| Compound | Case | Theory | Remark | Shortest Si–O bond length [Å] | Distance from Si to its farthest bonded O neighbor [Å] | Distance from surface Si to the bonded C atom of the adsorbate [Å] |
|---|---|---|---|---|---|---|
| dried amorphous SiO₂ substrate with exposed, strained silicon sites and 1.4 × 10¹⁴ free OH groups per cm² | surface Si atom (bonded to 3 O, and to C of the adsorbate; 1.4 Å below the adsorbate-free surface's top heavy atom) beside reacted GaEt3 (split into C4H10Ga (on O) and C2H5 (on Si)), coverage 0.69 per nm² | r2SCAN+rVV10 | one small patch, and a learned potential made the glass; the surface is metastable, as it has a lower form; other products may be lower | 1.63 | 1.65 | 1.85 |